{"formula": "cubic BaZrO3(110)/cubic InAs(110) interface", "xc": "r2SCAN+rVV10 with HSE06 band edges", "valence offset (film less substrate) [eV]": -3.14, "conduction offset (film less substrate) [eV]": 1.24}
{"formula": "cubic NaF(100) with a fcc Cu(100) overlayer", "xc": "r2SCAN+rVV10", "shortest distance across [Å]": 2.62, "interface dipole [eV]": 1.25}
{"formula": "P-AuBr(001) with a trirutile MgTa2O6(100) overlayer", "xc": "r2SCAN+rVV10", "work of separation [J/m²]": 0.178, "shortest distance across [Å]": 2.89, "interface dipole [eV]": 0.0902}
{"formula": "cubic SrF2(111)/tetragonal LaOF(101) interface", "xc": "r2SCAN+rVV10 with HSE06 band edges", "valence offset (film less substrate) [eV]": -2.90, "conduction offset (film less substrate) [eV]": -0.220}
{"formula": "monoclinic Ga2O3(100)/cubic CuI(110) interface, fit 2", "xc": "r2SCAN+rVV10 with HSE06 band edges", "valence offset (film less substrate) [eV]": -2.98, "conduction offset (film less substrate) [eV]": -1.36, "expt.": "the interface of CuI with Ga2O3 (β): valence band offset = 0.25 eV (in size, XPS); the interface of Ga2O3 with CuI: conduction band offset = 1.25 eV (in size, XPS Kraut method)"}
{"formula": "hexagonal GaN(0001)A with a benitoite-type BaTiSi3O9(0001) overlayer", "xc": "r2SCAN+rVV10", "work of separation [J/m²]": 2.34, "shortest distance across [Å]": 1.65, "interface dipole [eV]": -1.06}
{"formula": "I-4 Zr3Te(100) on Fm-3m CaF2(110)", "xc": "r2SCAN+rVV10 with HSE06 band edges", "remark": "this method failed a lab check: a barrier's change between two metals on one substrate", "electron barrier [eV]": 2.10, "hole barrier [eV]": 7.39}
{"formula": "cubic LuS(100) on top of tetragonal La2O2Te(102)", "xc": "r2SCAN+rVV10 with HSE06 band edges", "remark": "this method failed a lab check: a barrier's change between two metals on one substrate", "electron barrier [eV]": 0.586, "hole barrier [eV]": 2.03}